formula  space group  functional  bulk modulus K [GPa]
monoclinic Nb4V  No. 12  DFT (PBEsol)  183
YTi2Al6  P6/mmm  DFT (PBEsol)  99
tetragonal CuPtHf4  No. 123  SevenNet-0 (machine-learned potential)  137
W2Co  Fmmm  DFT (PBEsol)  310
HfNbCu  P4/nmm  PET-OMat-S (machine-learned potential)  133
orthorhombic ZnCdMgO3  No. 44  DFT (PBEsol)  122
NbV2C2  R-3m  DFT (PBEsol)  247
cubic In2Ir  No. 225  DFT (PBEsol)  122
cubic AuAgCa2  No. 225  DFT (PBEsol)  50
tetragonal In3PSb2  No. 119  DFT (PBEsol)  49
In2BNP2  Cm  DFT (PBEsol)  105
Ca3SeC3  P-6m2  DFT (PBEsol)  64